DFT results

We ran PET-MAD-S 1.6 (machine-learned potential) on YRuSb2 (yttrium ruthenium antimonide) in P4/nmm and found that its shear modulus (Hill average) is 41.64 GPa, its Young's modulus (Hill average) is 107.3 GPa, its elastic constant C11 is 149.4 GPa, its elastic constant C12 is 72.20 GPa, its elastic constant C13 is 55.97 GPa and its elastic constant C33 is 108.1 GPa.
We ran DFT-PBEsol on a (001) film of NbIr (about 10 Å thick) and found that its work function is 4.08 eV.
We ran vdW-DF3-opt2 on RuIn3 in P42/mnm (remark: doubtful: it includes the strain energy of another functional's geometry) and found that its formation energy is -0.12 eV per atom.
We ran DFT-PBEsol on Rh replacing Fe in LiLa2FeO6 (lithium lanthanum iron oxide) in R-3 (1 in 4) (remark: not the ground state) and found that its substitution energy is 2.44 eV.
We ran rMS-RPBEl on Ag replacing Ir (site 3 of 3) in La-Sc-Ir-Ga compound La2ScIr4Ga3 in C222 (1 in 12) and found that its density of states within about 0.4 eV of the Fermi level is 0.547 states/eV per atom.
When the (110) surface of MnFe2Pt2Ni in P4/mmm (3.8 Å film) is calculated with DFT-PBEsol (remark: not the ground state; doubtful), the net magnetic moment is 1.17 μB per atom.
When CoPdO2 delafossite is calculated with HISS, the density of states within about 0.4 eV of the Fermi level is 0.067 states/eV per atom.
When a neutral vacant Sc site (site 1 of 3) in Sc5GaN6 (scandium gallium nitride) in Pmmm (48-atom cell) is calculated with r2SCAN+D3(BJ)-ATM (remark: doubtful: the moment doesn't fit the electron count, so bands are partly filled on this k-mesh), the net spin moment of the cell is 0.564 μB and the largest spin moment on one atom is 0.147 μB.
We ran DFT-PBEsol on the Ca-Cu-Zn compound Ca2Cu3Zn in P63/mmc and found that its volume is 17.2 Å³ per atom.
We ran DFT-HSE06 on a thin film exposing the (11-20) face of Ca2LaAg2Ge2 (calcium lanthanum silver germanide) (about 11 Å thick (on the ordered crystal's own axes)) and found that its work function is 3.22 eV.
When the (0001) surface of hexagonal Pt3Zr (6.9 Å film) is calculated with SG4, the density of states within about 0.2 eV of the Fermi level is 0.644 states/eV per atom.
We ran DFT-PBEsol on the Y-Hf-Ni compound YHfNi in P4/nmm and found that its bulk modulus is 93 GPa.
We ran DFT-r2SCAN on the (001) surface of Cr3C in Pnma (6.7 Å film) and found that its density of states within about 0.2 eV of the Fermi level is 0.650 states/eV per atom.
When a neutral Ge antisite on the Si site (next to 4 Si) in SnGe2Si5 in P-42m (32-atom cell) is calculated with revPBE0, the calculated widest gap near the Fermi level is 1.392 eV and the calculated gap between filled and empty levels is 1.392 eV.
We ran DFT-r2SCAN on NiBa4SbO8 in P2/m and found that its lattice constant a is 5.767 Å, its lattice constant b is 5.754 Å and its lattice constant c is 7.153 Å.
When the (11-20) surface of Ba-Mg-Zn-Ga compound BaMgZn2Ga2 in P-3m1 (4.4 Å film) is calculated with DFT-r2SCAN, the density of states within about 0.2 eV of the Fermi level is 0.385 states/eV per atom.
When CuCo2Ge2 in P2/c is calculated with DFT-HSE06, the density of states within about 0.4 eV of the Fermi level is 0.216 states/eV per atom, the spin polarisation near the Fermi level is 18.12 % and the largest spin moment on one atom is 1.582 μB.
When the (101) surface of La3Ti2N6 (lanthanum titanium nitride) in I4/mmm (11.6 Å film) is calculated with DFT (LDA), the density of states within about 0.2 eV of the Fermi level is 0.361 states/eV per atom.
When PdRb2Cl3I in Amm2 is calculated with DFT-HSE06, the volume is 36.3 Å³ per atom.
We ran DFT-HSE06 on a neutral vacant N site (next to 2 Mo and 4 Nb) in NbMoN2 (niobium molybdenum nitride) in Pmma (32-atom cell) and found that its density of states within about 0.4 eV of the Fermi level is 0.343 states/eV per atom.
We ran r2SCAN+SOC on the (11-20) surface of CsICl6 in R-3m (5.0 Å film) (remark: doubtful: it includes the strain energy of another functional's geometry) and found that its surface energy is 0.05 J/m².
We ran DFT-HSE06 on the (100) surface of MnY2AsO8 in I-4m2 (3.5 Å film) and found that its surface energy is 0.64 J/m².
When Na replacing Ca in cubic antiperovskite Ca3GeO in Pm-3m (1 in 24) is calculated with DFT-r2SCAN (remark: doubtful: a reported test of magnetic order or of stability may not show what is said of it), the substitution energy is 0.84 eV.
We ran DFT-r2SCAN on a neutral vacant Hf site (11-fold site) in Hf6NiTe2 (hafnium nickel telluride) in P31m (27-atom cell) and found that its mean outward shift of the defect site's first shell of neighbours is -0.048 Å and its largest shift of a host atom is 0.096 Å.
We ran optB88-vdW on the (100) surface of Tl2HgSnTe4 (thallium mercury tin telluride) in I-42m (8.4 Å film) and found that its ionization potential is 5.39 eV.
When a thin film exposing the (100) face of Ba-Pt-Zn compound BaPt2Zn4 (about 8 Å thick (on the ordered crystal's own axes), with Mg for the outermost Zn) is calculated with DFT-PBEsol, the density of states within about 0.2 eV of the Fermi level is 0.400 states/eV per atom.
When an atomically thin sheet of Mo2WS5Te is calculated with DFT-r2SCAN (remark: doubtful), the ionization potential is 5.34 eV.
When a neutral vanadium antisite on the Hf site in Hf2TiV2Se10 (hafnium titanium vanadium selenide) in P-3m1 (45-atom cell) is calculated with r2SCAN+D3(BJ), the density of states within about 0.4 eV of the Fermi level is 0.442 states/eV per atom, the spin polarisation near the Fermi level is 65.30 %, the net spin moment of the cell is 7.965 μB and the largest spin moment on one atom is 1.604 μB.
When the (10-10) surface of CaCu2Ge (calcium copper germanide) in P63/mmc (7.1 Å film) is calculated with DFT-HSE06, the calculated band gap is 0.00 eV.
We ran DFT-HSE06 on Sr2LaTaO6 (strontium lanthanum tantalum oxide) in C2/m and found that its formation energy is -3.22 eV per atom.
We ran DFT-HSE06 on F replacing C in MAX-phase GaNb2C (1 in 8) and found that its density of states within about 0.4 eV of the Fermi level is 0.296 states/eV per atom.
We ran DFT-HSE06 on the (100) surface of Pd-Al compound Pd2Al in Pnma (8.1 Å film) and found that its work function is 4.25 eV.